First-principles data

Crystal & Symmetry & Case & Method & Result \\
\hline
magnesium orthotellurate (Mg3TeO6) & R-3, #148 & - & DFT-HSE06 & computed energy gap 5.10 eV \\
protactinium oxytribromide (PaOBr3) & C2/m, #12 & (20-1) slab & r²SCAN+rVV10 & ionization energy 7.54 eV \\